Simulation summary

According to HSE06 hybrid DFT, a •N≡Ga3 dangling bond with an added F, near the interface of Al₂O₃ on GaN(0001) (at a depth of 1.3 Å in GaN, measured from interface 2 between its N face (000-1) and Al₂O₃) (remark: one site in one model; the passivant doesn't stay bonded at the defect; the defect moves or rebonds away from this site; this method missed its lab check) has an isotropic N-14 hyperfine coupling constant of the atom with the largest spin density, charge state -1 of 36.2 MHz.
At the r²SCAN on HSE06 geometries level, a pair made of a Nb dopant on a Zr site and a missing O atom in baddeleyite (zirconium(IV) oxide) (charge 0, spin 1/2, on the O site with 4 Zr at a mean 2.21 Å, about C1 symmetry, nucleus: Zr with 6 O at 2.03 to 2.31 Å, 3.35 Å from the atom with the most spin) (remark: hardly checked against measurements for such a metal; the isotropic part lacks core polarization; in a test radical the isotropic part was over 25% off the all-electron value) shows a Zr-91 spin-dipolar hyperfine constant A_dip (A∥ = A_iso + 2A_dip) of 1.72 MHz.
According to rev-vdW-DF2, the reaction SiH3Cl* → SiH2Cl* + H* on Ni-terminated δ-Ni2Si(100) (axes b < a < c) precovered with 5.7 CO per nm² (1.05 nm² cell) (remark: this method missed its lab check on clean surfaces' barriers; the layer rearranges into a higher form than its reference, and a lower one may exist) has a transition-state energy relative to the separately adsorbed products of 0.04 eV, a transition-state level on the energy profile, with the gas-phase reactant as zero of -1.34 eV and a TS energy shift, covered minus clean surface, gas-referenced of 0.46 eV.
According to LAK with a full core hole on r²SCAN geometries, an O atom (neighbours In at 2.11 Å (which has 5 O), In at 2.13 Å (6 O), In at 2.30 Å (5 O), In at 2.38 Å (6 O); 1.7 Å from the defect) at an O vacancy (charge +2; the missing O was bonded to 3 In; nearest metals In at 2.0 Å, In at 2.3 Å, In at 2.7 Å, In at 3.2 Å and In at 3.3 Å) in amorphous In-Zn oxide (In:Zn = 5:1) (1 eV broadening, energy scale calibrated to ZnO's measured peak) (remark: such values missed their lab check; a learned potential made the glass) has an O K-edge onset energy (σ = 0.25 Mb) of 531.35 eV, a centre of gravity of the oxygen K-edge X-ray absorption spectrum over 528–548 eV of 537.99 eV, an O K-edge XAS peak position (1st of 4 peaks) of 532.8 eV, an E_peak (O K-edge XAS, 2nd of 4 peaks) of 537.6 eV, an oxygen K-edge NEXAFS peak position (3rd peak out of 4) of 540.6 eV and a photon energy of the 4th of 4 absorption maxima at the oxygen K edge of 545.6 eV.
At the HSE06 hybrid DFT level, a pair made of a La dopant on a Hf site and a missing O atom in hafnium(IV) oxide [Pca2₁] (global-minimum configuration found for each charge state) (remark: the supercell may bias an open shell's anisotropy; not checked against measurements) shows a slope of the defect formation energy versus biaxial strain in the (001) plane (tensile positive) for charge state 0 of -151 meV/% and a strain coefficient of the formation energy for uniaxial stress along [100], tension positive, charge state q = 0 of -52 meV/%.
According to r2SCAN meta-GGA, substitutional Be on the Ru site in amorphous Ru₇₂B₂₈ (site-averaged) (remark: a learned potential made the glass) has a m_Be of 0 μ_B and a nearest-neighbour distance from Be of 2.15 angstrom.
At the GGA-PBEsol level, a single Co adatom on monolayer h-BN under 3% of biaxial tension (remark: the same calculation in r2SCAN+rVV10 missed its lab check on metal adatoms; a closer site of lower spin may have been missed) shows an adatom binding energy relative to the free atom (negative = bound) of -1.053 eV.
According to HSE06 ΔSCF on r²SCAN+rVV10 geometries, a surface Ga atom (bonded to 3 O, and to Cl of the adsorbate; 0.2 Å below the adsorbate-free surface's top heavy atom; one of 2 alike) beside reacted BCl3 (split into BCl2 (on Ga and O) and Cl (on Ga)) on bare β-Ga2O3(010) (coverage 0.73 per nm²) (remark: its lab check passed, but had no case like this; the surface is metastable, as it has a lower form; its calibration, in a metal, may not carry over; other products may be lower) has an EB(Ga 2p3/2) (adsorbate-free surface E_vac = 0, calibrated to one experimental line) of 1123.29 eV.